DFT results

With DFT (PBEsol), we obtain for the (010) surface of GeSi2N4 (P21/m) (5.9 Å film) an electron affinity of 4.64 eV.
Calculations on SSeSn2Te2 (P3m1, #156) with LDA (VWN) yield a DOS within ~0.4 eV of EF of 0.410 states/eV per atom.
With DFT-LDA, we obtain for a sheet of WSSe (R3m) (1 layer) (remark: doubtful) an ionization potential of 5.32 eV.
With DFT (PBE), we obtain for a neutral W vacancy in WTeO6 (R-3) (under +1% of biaxial strain in the (0001) plane (on the ordered crystal's own axes), 32-atom cell) a mean outward NN displacement Δr around the defect of -0.092 Å and a largest host-atom relaxation distance of 0.207 Å.
With rev-vdW-DF2, we obtain for a free-standing 2D crystal of Ge2SSe (Pmc21, #26) (2 layers) an energy of cleavage of 0.49 J/m^2.
With DFT (PBEsol), we obtain for the neutral point defect V_Y (site 1 of 2) in InN6Sc2Y3 (P2/m, #10) (24-atom cell, from the pure elements) an energy of formation of 9.20 eV.
Calculations on the point defect Mo_Hf (site 2 of 2) in C4Hf3Zr (R-3m, #166) (1 in 12) with MACE-MPA-0 (machine-learned potential) yield an energy of substitution of 2.29 eV.
Calculations on the (001) surface of TiB (Pnma) (9.1 Å film) with DFT (PBEsol) yield a DOS within ~0.2 eV of EF of 0.728 states/eV per atom.